Simulation summary

- Ga-Zn-O in the amorphous phase (Ga:Zn at. ratio 5:1), O atom (neighbours Ga at 1.91 Å (which has 4 O), Ga at 1.93 Å (4 O), Ga at 2.00 Å (4 O); 2.1 Å from the defect) at an O vacancy (charge +2; the missing O was bonded to 3 Ga; nearest metals Ga at 1.9 Å, Ga at 2.8 Å, Ga at 2.9 Å, Ga at 3.1 Å and Ga at 3.6 Å): LAK with a full core hole on r2SCAN geometries (remark: such values missed their lab check; a learned potential made the glass; includes a lasting rearrangement of the glass) oxygen K-edge absorption threshold shift ΔE relative to the same atom in the absence of the defect 1.07 eV, defect-induced shift of the same atom's O K-edge absorption centroid -0.05 eV
- amorphous Ga-Zn oxide (Ga:Zn = 1:5), O atom (of a hydroxyl; neighbours Zn at 2.02 Å (which has 4 O), Zn at 2.06 Å (5 O), Zn at 2.06 Å (4 O); H at 0.975 Å; 0.97 Å from the defect) at interstitial H (charge +1; as a hydroxyl; nearest metals Zn at 2.4 Å, Zn at 2.4 Å, Zn at 2.5 Å, Zn at 2.6 Å and Zn at 2.8 Å): r2SCAN with half a core hole (remark: such values missed their lab check; a learned potential made the glass; includes a lasting rearrangement of the glass) oxygen K-edge absorption threshold shift ΔE relative to the same atom in the absence of the defect 1.62 eV, defect-induced shift of the same atom's O K-edge absorption centroid 0.97 eV
- Ga-Zn-O in the amorphous phase (Ga:Zn at. ratio 2:1), O atom (neighbours Ga at 1.76 Å (which has 4 O), Ga at 1.77 Å (4 O); 3.58 Å from the defect) at an O vacancy (charge +2; the missing O was bonded to 3 Ga and 1 Zn; nearest metals Ga at 2.4 Å, Ga at 2.4 Å, Ga at 2.5 Å, Zn at 2.7 Å and Zn at 3.0 Å): r2SCAN with half a core hole (remark: such values missed their lab check; a learned potential made the glass; includes a lasting rearrangement of the glass) oxygen K-edge absorption threshold shift ΔE relative to the same atom in the absence of the defect -1.29 eV, defect-induced shift of the same atom's O K-edge absorption centroid -0.52 eV
- amorphous mixed oxide of indium, gallium and zinc in the atomic proportions 10:1:1, O atom (neighbours In at 2.05 Å (which has 6 O), In at 2.10 Å (5 O), In at 2.10 Å (5 O); 2.07 Å from the defect) at an O vacancy (charge +2; the missing O was bonded to 3 In; nearest metals In at 1.8 Å, In at 2.4 Å, In at 2.5 Å, In at 3.2 Å and In at 3.3 Å): r2SCAN with half a core hole (remark: such values missed their lab check; a learned potential made the glass) oxygen K-edge absorption threshold shift ΔE relative to the same atom in the absence of the defect -0.23 eV, defect-induced shift of the same atom's O K-edge absorption centroid 0.54 eV
- In-Zn-O in the amorphous phase (In:Zn at. ratio 1:5), O atom (of a hydroxyl; neighbours Zn at 1.99 Å (which has 4 O), Zn at 2.04 Å (4 O), Zn at 2.07 Å (5 O); H at 0.999 Å; 1.0 Å from the defect) at interstitial H (charge +1; as a hydroxyl; nearest metals Zn at 2.3 Å, Zn at 2.4 Å, Zn at 2.6 Å, Zn at 2.7 Å and Zn at 2.8 Å): r2SCAN with a full core hole (remark: such values missed their lab check; a learned potential made the glass; includes a lasting rearrangement of the glass) oxygen K-edge absorption threshold shift ΔE relative to the same atom in the absence of the defect 1.50 eV, defect-induced shift of the same atom's O K-edge absorption centroid 1.14 eV
- amorphous mixed oxide of indium, gallium and zinc in the atomic proportions 3:2:1, O atom (neighbours Ga at 1.88 Å (which has 4 O), Zn at 1.97 Å (4 O), In at 2.05 Å (5 O); 2.72 Å from the defect) at an O vacancy (charge 0; the missing O was bonded to 1 In and 2 Ga; nearest metals Ga at 1.5 Å, In at 1.9 Å, Ga at 2.2 Å, Ga at 3.4 Å and Ga at 3.5 Å): r2SCAN with half a core hole (remark: such values missed their lab check; a learned potential made the glass) oxygen K-edge absorption threshold shift ΔE relative to the same atom in the absence of the defect -0.03 eV, defect-induced shift of the same atom's O K-edge absorption centroid -0.18 eV
- amorphous In-Ga-Zn oxide (In:Ga:Zn = 2:3:1), O atom (neighbours Zn at 1.96 Å (which has 4 O), In at 2.06 Å (5 O), In at 2.10 Å (5 O); 2.63 Å from the defect) at an O vacancy (charge 0; the missing O was bonded to 2 Ga and 1 Zn; nearest metals Ga at 1.5 Å, Zn at 1.8 Å, In at 2.5 Å, Ga at 3.0 Å and Zn at 3.2 Å): LAK with a full core hole on r2SCAN geometries (remark: such values missed their lab check; a learned potential made the glass) oxygen K-edge absorption threshold shift ΔE relative to the same atom in the absence of the defect -0.83 eV, defect-induced shift of the same atom's O K-edge absorption centroid -0.13 eV
- In-Zn-O in the amorphous phase (In:Zn at. ratio 2:1), hydroxyl's O at interstitial H (charge +1): r2SCAN with half a core hole (remark: such values missed their lab check; a learned potential made the glass; some sites aren't minima in HSE06; some sites include a lasting rearrangement of the glass) edge-onset shift of the O K-edge X-ray absorption, same atom with versus without the defect, mean over 10 sites bonded to 3 In 2.11 eV, mean shift of the O K-edge absorption onset for the 3 sites coordinated by 1 In and 1 Zn, relative to the same atom in the defect-free structure 1.94 eV, mean shift of the O K-edge absorption onset for the 4 sites coordinated by 1 In and 2 Zn, relative to the same atom in the defect-free structure 2.13 eV, O K-edge XAS center-of-mass shift vs. the same atom with no defect (avg. of 32 sites) 1.50 eV, lowest value over 32 sites of the oxygen K-edge X-ray absorption centroid shift, referenced to the same atom without the defect 1.17 eV, O K-edge XAS center-of-mass shift relative to the same atom with no defect (top of the range over 32 sites) 2.11 eV
- amorphous mixed oxide of indium, gallium and zinc in the atomic proportions 2:1:2, O atom (of a hydroxyl; neighbours Ga at 1.98 Å (which has 4 O), In at 2.24 Å (5 O), In at 2.31 Å (6 O); H at 1.031 Å; 1.03 Å from the defect) at interstitial H (charge +1; as a hydroxyl; nearest metals In at 2.6 Å, In at 2.7 Å, Ga at 2.7 Å, In at 2.8 Å and In at 3.0 Å): LAK with a full core hole on r2SCAN geometries (remark: such values missed their lab check; a learned potential made the glass) oxygen K-edge absorption threshold shift ΔE relative to the same atom in the absence of the defect 1.51 eV, defect-induced shift of the same atom's O K-edge absorption centroid 1.12 eV
- amorphous mixed oxide of indium, gallium and zinc in the atomic proportions 1:3:6, O atom (neighbours Zn at 1.88 Å (which has 3 O), Ga at 1.94 Å (4 O), Zn at 2.04 Å (4 O), Zn at 2.22 Å (4 O); 2.75 Å from the defect) at an O vacancy (charge +2; the missing O was bonded to 4 Zn; nearest metals Zn at 2.1 Å, Zn at 2.6 Å, Zn at 2.8 Å, Zn at 2.9 Å and Ga at 3.5 Å): LAK with a full core hole on r2SCAN geometries (remark: such values missed their lab check; a learned potential made the glass) oxygen K-edge absorption threshold shift ΔE relative to the same atom in the absence of the defect -0.06 eV, defect-induced shift of the same atom's O K-edge absorption centroid -0.24 eV
- amorphous In-Ga-Zn oxide (In:Ga:Zn = 3:1:1), O atom (neighbours Ga at 1.86 Å (which has 4 O), Ga at 2.09 Å (4 O), In at 2.17 Å (6 O), In at 2.33 Å (6 O); 2.36 Å from the defect) at an O vacancy (charge 0; the missing O was bonded to 1 In and 2 Ga; nearest metals In at 1.5 Å, Ga at 1.6 Å, Ga at 2.4 Å, Zn at 2.7 Å and In at 3.4 Å): r2SCAN with half a core hole (remark: such values missed their lab check; a learned potential made the glass) oxygen K-edge absorption threshold shift ΔE relative to the same atom in the absence of the defect -0.31 eV, defect-induced shift of the same atom's O K-edge absorption centroid -0.36 eV
- In-Ga-O in the amorphous phase (In:Ga at. ratio 3:1), O atom (neighbours In at 2.12 Å (which has 5 O), In at 2.21 Å (5 O), In at 2.21 Å (6 O), In at 2.23 Å (6 O); 2.67 Å from the defect) at an O vacancy (charge 0; the missing O was bonded to 4 In; nearest metals In at 1.8 Å, In at 2.0 Å, In at 2.4 Å, In at 2.6 Å and In at 3.3 Å): LAK with a full core hole on r2SCAN geometries (remark: such values missed their lab check; a learned potential made the glass; it may ionize in a larger cell) oxygen K-edge absorption threshold shift ΔE relative to the same atom in the absence of the defect -0.38 eV, defect-induced shift of the same atom's O K-edge absorption centroid 0.01 eV